Simulation summary

Crystal & Space group & Case & Theory & Remark & Calculated band gap [eV] \\
\hline
SO$_{2}$ (sulfur dioxide) & Aea2 & - & TM & - & 3.02 \\
C8H7NO2 & P21 & - & HSE06+D3 & - & 3.52 \\
Cu$_{4}$Pd$_{8}$Sc$_{3}$Y & Immm & ε_[001] = +0.75%, uniaxial & r2SCAN & - & 0.00 \\
Ag$_{3}$Pt$_{6}$Ru & P3m1 & - & PBEsol+DMFT & - & 0.00 \\
CTaTi$_{2}$ & P6$_{3}$/mmc & pressurized to 5 GPa & HSE06 & - & 0.00 \\
NiTiO3 & R-3 & R-3 order with 62% unlike pairs & HSE06 & not the ground state & 3.00 \\
BiIrO$_{6}$Pb$_{2}$ & R$\bar{3}$ & - & HSE06 & doubtful: a missing or small moment may come from starting with too little spin, or none & 0.00 \\
Al$_{6}$Cu & I4/mmm & ε$_{biax}$ = -0.75% in the (001) plane & WC & - & 0.00 \\
MgLi2SiTe4 & No. 121 & - & HSE06 & - & 2.29 \\
C$_{2}$H$_{5}$N$_{7}$O$_{4}$ & P2$_{1}$/c & pressurized to 0.5 GPa & HSE06+D3(BJ) & - & 3.42 \\
Ba$_{3}$OS$_{4}$Si & R3m & pressurized to 0.5 GPa & MVS & - & 3.57 \\
SSn$_{3}$ & Pmm2 & ε$_{biax}$ = +1% in the (001) plane & HSE06 & - & 0.00 \\